Computed values

uncovered Cu(111) compared with a NH<sub>2</sub>/NH<sub>3</sub> (3:1)-terminated AlN(0001) surface, one group per top Al atom, initial uptake of HfCl4 after the inhibitor 3-hexyne (100 Pa; a layer with a one-molecule gap in each cell wherever it stays), P<sub>prec</sub> = 10 Pa
functional: transition-state theory on optB88-vdW//r2SCAN+rVV10 (no better than guessing on published processes)
remark: r2SCAN+rVV10 missed its lab check on sticking probabilities; first steps on ideal surfaces, not a film's selectivity; the limits are for a further step that takes 1 s or no time; this approach missed its lab check on selectivity
lower estimate of log10 of the relative uptake rate, Cu(111) vs. AlN, at T = 150 °C: -8.0
lower estimate of log10 of the relative uptake rate, Cu(111) vs. AlN, at T = 250 °C: -9.3
lower estimate of log10 of the relative uptake rate, Cu(111) vs. AlN, at T = 350 °C: -9.6
upper limit of log10 of the uptake rate on Cu(111) over that on AlN at 150 °C: 0.0
upper limit of log10 of the uptake rate on Cu(111) over that on AlN at 250 °C: 0.3
upper limit of log10 of the uptake rate on Cu(111) over that on AlN at 350 °C: 0.9